Calculated properties

- slab model of the monoclinic ZrO$_2$ (100) surface (P21/c, free-standing, 6 cation layers), 2 substitutional (NH)_O per 28 Å² of each surface: HSE06 on r2SCAN+rVV10 geometries (remark: not checked against measurements; sensitive to the arrangement of H) absolute electrostatic potential energy difference between the vacuum regions on either side of the slab 0.00 eV, ionisation energy change ΔIE from the bare film (bulk band-edge reference, two-face average) -1.70 eV
- free-standing (001) slab of antipolar orthorhombic (Pbca) HfO$_2$ with 6 cation layers, planes indexed using lattice constants 10.0, 5.2, 5.0 Å, after adsorption of 2 H$_2$O on each face of the 52 Å² cell: PBEsol on r2SCAN+rVV10 geometries (remark: not checked against measurements; sensitive to the arrangement of H) absolute electrostatic potential energy difference between the vacuum regions on either side of the slab 0.38 eV
- slab model of the monoclinic Hf$_{0.5}$Zr$_{0.5}$O$_2$ (111) surface (P21/c, free-standing, 5 cation layers), hafnium and zirconium occupying alternate planes, 4 HF added to each face of the 49 Å² cell: r2SCAN on r2SCAN+rVV10 geometries (remark: not checked against measurements; sensitive to the arrangement of H) absolute electrostatic potential energy difference between the vacuum regions on either side of the slab 0.05 eV